We ran DFT (r2SCAN) on substitutional As on the O site (site 1 of 4) in Al$_4$SrO$_7$ (C2/c, no. 15) (1 of 28 replaced) and found that its total spin magnetic moment of the cell is 1 Bohr magnetons and its maximum atom-resolved spin moment is 0.343 Bohr magnetons.
We ran DFT-LDA on the (11-20) surface of Co5Cu2 (R-3m) (3.7 Å film) (remark: doubtful: it includes the strain energy of another functional's geometry) and found that its surface formation energy is 3.14 J/m2.
We ran hybrid DFT (HSE06) on a neutral vacancy on the W sublattice (site 1 of 5) in AlW$_5$N$_6$ (P3m1, no. 156) (48-atom cell, μ$_i$ = μ$_i$(pure element)) (remark: doubtful: it includes the strain energy of another functional's geometry) and found that its defect formation energy is 1.32 eV.
When the Cu$_8$Co(001) surface (I4/mmm, no. 139) (film 5.3 angstroms in thickness) is calculated with PBEsol+DMFT, the computed band gap E$_g$ is 0.00 eV.
We ran hybrid DFT (HSE06) on substitutional Ga on the Si site in Mn$_2$WSi (P4/mmm, no. 123) (1 of 8 replaced) and found that its substitution energy is 1.50 eV.
When a neutral interstitial H atom in PdYAs$_2$ (C2/m, no. 12) (32-atom cell, μ$_i$ = μ$_i$(pure element)) is calculated with TM (remark: doubtful: it includes the strain energy of another functional's geometry), the defect formation energy is 0.38 eV.
We ran DFT (r2SCAN) on a neutral interstitial H atom in Cd$_5$PbS$_2$Se$_4$ (Cm, no. 8) (36-atom cell, μ$_i$ = μ$_i$(pure element)) and found that its defect formation energy is 1.38 eV.
When a (10$\bar{1}$0) slab of Nb$_6$CN$_2$ (~9 Å thick, indexed on the ordered crystal's axes, outermost Nb replaced by Ti) is calculated with DFT (PBEsol), the mean nearest-neighbour (NN) spacing is 2.071 Å, the out-of-plane distance between the outermost atoms is 7.548 Å and the nearest-neighbour distance from a substitution site to the rest of the slab is 1.942 Å.
We ran DFT (r2SCAN) on the GaRu$_4$Y$_5$(101) surface (P4/mmm, no. 123) (film 13.3 angstroms in thickness) and found that its work function φ is 3.54 eV.
We ran BLYP on a neutral vacancy on the Ba sublattice in HfScBa$_2$O$_6$ (Fm$\bar{3}$m, no. 225) (calculated in a cell of 30 atoms) and found that its electronic DOS in a window of about ±0.4 eV centered on the Fermi energy is 0.874 states/eV per atom.
When the Zn$_3$Cu$_2$Ni(10$\bar{1}$0) surface (P$\bar{3}$m1, no. 164) (film 7.1 angstroms in thickness) is calculated with hybrid DFT (HSE06) (remark: doubtful: it includes the strain energy of another functional's geometry), the surface formation energy is 1.46 J/m2.
We ran SevenNet-l3i5 (machine-learned potential) on BiAg$_4$Ca$_4$Sb$_3$ (Pm, no. 6) and found that its heat of formation is -0.66 eV per atom.